DFT results

periclase (magnesium oxide), defect pair of a H interstitial and a missing O atom, charge +1, Oh symmetry / RPBE at r2SCAN's lattice (remark: the H fills the vacancy) / average H–Mg bond length over 6 bonds to the defect H: 2.189 Å